GaAl3As3Sb [Cm] (-1% biaxial strain in the (100) plane) was studied in HSE06 hybrid DFT (remark: without LO-TO splitting), where its highest zone-center phonon frequency equals 368 cm⁻¹. Within r2SCAN meta-GGA, Co₄Rh [I4/m] (-1% biaxial strain in the (001) plane) is found to have a lowest optical phonon at the zone centre (negative if imaginary) of 175.4 cm⁻¹. Within TM, V₃Fe [Pm3̄n] (-2.25% biaxial strain in the (001) plane, other dimensions held) is found to have a calculated band gap of 0.0 eV. Within MACE-MPA-0 (machine-learned potential), Sr₂AgAuAsPO₈ [Amm2] is found to have a volume of 15 Å³ per atom.